HSE06 run on YAuAl (space group Pnma), Cd substituting for Au, 1 in 8 finished: density of states within about 0.4 eV of the Fermi energy = 0.389 states/eV per atom
HSE06 run on Nb3Ru4Cu (space group I4/mmm) finished: density of states within about 0.4 eV of the Fermi energy = 0.248 states/eV per atom
PBEsol run on ordered Ba0.75Ca0.25 (space group C2/m), Hf substituting for Ca, 1 out of 8 finished: density of states within about 0.4 eV of the Fermi energy = 1.718 states/eV per atom
r2SCAN run on ordered Ta0.5Nb0.5W2 (space group P-3m1), Ti substituting for Ta, 1 out of 6 finished: density of states within about 0.4 eV of the Fermi energy = 0.525 states/eV per atom
r2SCAN run on Fe2Si (space group P4/mmm), Co substituting for Fe (next to 12 Fe and 2 Si), 1 in 16 finished: density of states within about 0.4 eV of the Fermi energy = 0.488 states/eV per atom, spin polarization near EF = -35.14 %, net spin magnetisation per cell = 21.9 μB, highest spin magnetic moment among all atomic sites = 2.879 μB
r2SCAN run on CaRuPd2Ga4 (space group R-3m) finished: density of states within about 0.4 eV of the Fermi energy = 0.382 states/eV per atom
r2SCAN run on Pt2B (space group P63/mmc), Sb substituting for Pt, 1 out of 16 finished: density of states within about 0.4 eV of the Fermi energy = 0.353 states/eV per atom
PBEsol run on MoRh2Co (space group Amm2) finished: density of states within about 0.4 eV of the Fermi energy = 0.818 states/eV per atom, spin polarization near EF = -0.52 %, highest spin magnetic moment among all atomic sites = 0.689 μB